First-principles data

crystal & space group & functional & result \\
\hline
Rh2PdIn3 & P4/mmm & r²SCAN & average QTAIM charge of Rh -0.70 e; average QTAIM charge of Pd -0.60 e; average QTAIM charge of In 0.66 e \\
MgGe4V2O12 & P1 & r2SCAN+U & average QTAIM charge of Mg 1.77 e; average QTAIM charge of Ge 2.50 e; average QTAIM charge of V 2.00 e; average QTAIM charge of O -1.31 e \\
RbEuZrF7 & Cmcm & r²SCAN & average QTAIM charge of Rb 0.93 e; average QTAIM charge of Eu 1.75 e; average QTAIM charge of Zr 2.86 e; average QTAIM charge of F -0.79 e \\
copper divanadate & C2/m & r2SCAN+U & average QTAIM charge of Cu 1.31 e; average QTAIM charge of V 2.32 e; average QTAIM charge of O -1.04 e \\